{"formula": "FGaPt₂Se₅", "sg": "P-1, no. 2", "xc": "r2SCAN+rVV10", "net moment [μB/atom]": 0.0}
{"formula": "Ti2O3", "sg": "Immm", "xc": "HSE06", "calculated band gap [eV]": 0.4, "experimental value": "Ti2O3 (corundum, R-3c): band gap 0.2 eV (298 K)"}
{"formula": "AgGeSb₂", "sg": "Pm, no. 6", "xc": "r2SCAN+rVV10", "energy of formation [eV/atom]": 0.1}
{"formula": "BeFeSc₄", "sg": "P2/m, no. 10", "xc": "r2SCAN", "volume [Å³/atom]": 20}
{"formula": "H₁₃Sr₂Ta₄(110) surface", "sg": "F-43m, no. 216", "xc": "r2SCAN", "remark": "perhaps lowered by a distortion", "surface energy [J/m2]": 1.2}
{"formula": "O₅Sr₃Ta", "sg": "P4/mmm, no. 123", "xc": "r2SCAN", "energy of formation [eV/atom]": -2.9}
{"formula": "Ag₃CuSTe", "sg": "I4₁md, no. 109", "xc": "HSE06+D3", "calculated least direct gap [eV]": 0.86, "calculated band gap with spin-orbit coupling [eV]": 0.71, "density [g/cm³]": 7.46, "energy above competing phases [meV/atom]": 68}
{"formula": "GeSi₂Sn", "sg": "R32, no. 155", "case": "no spin", "xc": "r2SCAN", "calculated band gap [eV]": 0.2}
{"formula": "Co₈Si₄Ti₃Zn", "sg": "Pm-3m, no. 221", "case": "double counting: fixed, bands: pbesol, kelvin: 600", "xc": "PBEsol+DMFT at 600 K with a fixed double counting", "magnetic ions' share of the states at the poorer edge of the gap by DMFT, taken as 0 if there is no gap or a wide band sets it [%]": 0.00}
{"formula": "Cu2TiO4", "sg": "P2", "xc": "r2SCAN", "calculated least direct gap [eV]": 0.49}
{"formula": "Ba3SrTi2Tc2O12", "sg": "Pn-3m", "xc": "r2SCAN", "magnetisation with spins free to turn [T]": 0.00, "net moment per magnetic atom with spins free to turn [μB]": 0.00}
{"formula": "GaKSe₂", "sg": "I-4m2, no. 119", "xc": "r2SCAN+rVV10", "shear modulus [GPa]": 22, "Young's modulus [GPa]": 55}
{"formula": "BeMg₂O₃", "sg": "Pm, no. 6", "xc": "r2SCAN", "density [g/cm³]": 3.42, "energy above competing phases [meV/atom]": 38, "cohesive energy [eV/atom]": 5.56}
{"formula": "Cu₂NbO₃", "sg": "P-1, no. 2", "xc": "r2SCAN", "energy of formation [eV/atom]": -1.7}
{"formula": "Ag3Zn3Sn2S6", "sg": "I-43m", "xc": "r2SCAN+rVV10", "volume [Å³/atom]": 21}
{"formula": "AgBi₂RbSn", "sg": "P3m1, no. 156", "xc": "r2SCAN", "net moment [μB/atom]": 0.0}